Fe2Pd3Ag (P4/mmm) by r2SCAN => density of states within about 0.4 eV of the Fermi level 0.674 states/eV per atom, spin polarisation near the Fermi level -61.23 %, highest zone-centre vibration of the computed cell 248.4 cm⁻¹, largest spin moment on one atom 3.345 μB
RbPCl3F (P1), in the RbAsCl3F lattice by AM05 => calculated band gap 3.63 eV
In6Sb2Se3S (Amm2) by AM05 (remark: doubtful: it includes the strain energy of another functional's geometry) => energy of mixing from In3SbSe2 and In3SbS2 in the I4/mmm structure 1.096 meV/atom
TlAsF6 (R-3), -1.5% (11-20) biaxial strain by r2SCAN => static permittivity 8.4
SrCa2In3Bi6 (C2/m) by PET-MAD-S 1.6 (machine-learned potential) => bulk modulus 35 GPa
Lu2ZrN2 (R-3m) by optB88-vdW => energy of formation -1.64 eV per atom
TaMoW2 (Fm-3m) by r2SCAN => Poisson's ratio (Hill average) 0.313, longitudinal speed of sound in a polycrystal 5.167 km/s, transverse speed of sound in a polycrystal 2.695 km/s, elastic Debye temperature 354.0 K
In2S3 (Imm2), uniaxial strain ε = +1% along [100] by HSE06 => calculated band gap 1.89 eV [experiment: unstrained In2S3 (I41/amd): band gap 2.1 eV]